Calculated properties

With transition-state theory on r2SCAN+rVV10, we obtain for one Ar atom in amorphous-phase SiO₂ (remark: a learned potential made the glass; uncertain by an order of magnitude or more) a log10 of the permeability in mol/(m s Pa) (dilute gas, 200 °C, median over 5 cells) of -26.6, a log10 of the permeability in mol/(m s Pa) (dilute gas, 400 °C, median over 5 cells) of -22.9 and a log10 of the permeability in mol/(m s Pa) (dilute gas, 900 °C, median over 5 cells) of -19.1.